Simulation summary

1. ordered Ba0.25Ca0.75Se [Cmmm, No. 65]: r2SCAN meta-GGA (remark: doubtful) electron effective mass m* 0.42 mₑ
2. BaSnF6 (barium tin fluoride) [Fm-3m, No. 225]: DFT-LDA volume 22.3 Å³ per atom
3. LaBiAl2O6 (lanthanum bismuth aluminum oxide) [R3, No. 146], (0001) in-plane biaxial strain of +1%: r2SCAN meta-GGA lattice parameter a 5.425 Å, unit-cell edge length c 13.10 Å, theoretical density 7.428 g/cm³, average nearest-neighbor distance 2.009 Å, shortest Al–neighbor distance in the first coordination shell 1.886 Å, distance from Al to its farthest first-shell neighbor 1.963 Å
4. PbMgSnSe3 [Imm2]: DFT (PBEsol) ΘD (elastic) 231.9 K
5. Pt2PdGa [P4/mmm]: HSE06 hybrid DFT lowest zone-center optical phonon frequency (negative if imaginary) 68.39 1/cm
6. CaClI [C2/m, No. 12], uniaxial strain ∥ [001]: -3%: r²SCAN+D3(BJ) (remark: without LO-TO splitting) ω_max(Γ) 250 1/cm
7. GeTa3C3Sn [Amm2]: DFT-LDA heat of formation 0.40 eV per atom
8. ordered In0.25Ga0.25Al0.5N [I-4, No. 82], (001) in-plane biaxial strain of +1.5%: DFT (PBEsol) (remark: without LO-TO splitting) ω_max(Γ) 697 1/cm
9. intermetallic Nb3Rh2Pt [P4/mmm, No. 123]: SevenNet-0 (machine-learned potential) volume 16.3 Å³ per atom
10. intermetallic PdPt5Cu2 [I4/mmm, No. 139]: DFT (PBEsol) density of states within about 0.2 eV of the Fermi energy 0.850 states/eV per atom
11. Ti3Mo [Immm]: r2SCAN meta-GGA density of states within about 0.2 eV of the Fermi energy 1.195 states/eV per atom, mean Fermi velocity ⟨vF⟩ 2.804 10⁵ m/s, direction-averaged ωp 4.288 eV, direction-averaged ρλ 9.006 10⁻¹⁶ Ω m²
12. AlTe (aluminum telluride) [R-3m, No. 166], relaxed from C2/m: r²SCAN50 calculated band gap 3.56 eV
13. Zr6ScGa2N3 (zirconium scandium gallium nitride) [C2/m, No. 12]: HSE06 hybrid DFT heat of formation -1.07 eV per atom
14. intermetallic TiAuAl [F-43m, No. 216]: PET-MAD-S 1.6 (machine-learned potential) arithmetic mean of the Voigt and Reuss shear moduli 39.79 GPa, VRH Young's modulus 108.3 GPa, second-order elastic constant C11 166.3 GPa, second-order elastic constant C12 111.2 GPa, second-order elastic constant C44 50.90 GPa, Poisson's ratio (Hill) 0.361
15. TiNb2V [F-43m]: DFT (PBEsol) (remark: without LO-TO splitting) ω_max(Γ) 231 1/cm
16. zinc-blende BeTe, shear strain of +6.75% between the [110] and [001] directions: PET-OMAD-S (machine-learned potential) ΔE vs. the undeformed cell 15.31 meV atom⁻¹, stress in shear 3.327 GPa
17. Mg2CuGaSe4 (magnesium copper gallium selenide) [I-42m, No. 121]: HSE06 hybrid DFT calculated direct gap Eg,dir 2.219 eV
18. low cristobalite (SiO2): HSE06 hybrid DFT lattice parameter a 5.073 Å, unit-cell edge length c 7.093 Å, theoretical density 2.186 g/cm³, average nearest-neighbor distance 1.609 Å, shortest Si–neighbor distance in the first coordination shell 1.609 Å, distance from Si to its farthest first-shell neighbor 1.609 Å [observed: a = 4.97, c = 6.94 Å (low-cristobalite), density = 2.26 g/cm³ (cristobalite, X-ray density, phase in fly ash sintered at 1200 C, X-ray diffraction)]
19. ZnTe (zinc telluride) [P3m1, No. 156]: PBE0+SOC calculated band gap 2.71 eV [observed: ZnTe (zinc blende, F-43m): band gap = 2.25 eV]
20. Ta2NbC3 (tantalum niobium carbide) [Amm2, No. 38]: DFT (PBEsol) volume 11.3 Å³ per atom
21. α-PbBiVO5, uniaxial strain ∥ [001]: -1%: DFT (PBEsol) (remark: without LO-TO splitting) ω_max(Γ) 851 1/cm
22. intermetallic ZrNiCuAl [F-43m, No. 216], (001) in-plane biaxial strain of +1.5%: MACE-MPA-0 (machine-learned potential) volume 14.9 Å³ per atom
23. intermetallic TaTiRu3 [Cmcm, No. 63]: r²SCAN+SOC (remark: doubtful: it includes the strain energy of another functional's geometry) heat of formation -0.44 eV per atom
24. intermetallic Ni2AuSn2 [P3m1, No. 156], pressurized to 6 GPa: HSE06 hybrid DFT lowest zone-center optical phonon frequency (negative if imaginary) 79.22 1/cm